First-principles data

According to HISS, intermetallic Mn$_{2}$Ni$_{2}$Au [P4/mbm] (same cell size and shape as Ti$_{2}$Ni$_{2}$Au) has a net magnetic moment of 2.0 μB per atom.

According to LDA, intermetallic Co$_{3}$Ni$_{2}$Cu$_{2}$ [R3m] has a net magnetic moment of 0.8 μB per atom.

At the r2SCAN+rVV10 level, calcite-type ferric borate (uniaxially strained by +1% along [0001]) shows a net magnetic moment of 0.0 μB per atom.

According to r2SCAN+rVV10, intermetallic FeIn$_{3}$ [P4$_{2}$/mnm] (same cell size and shape as RuIn$_{3}$) has a net magnetic moment of 0.5 μB per atom.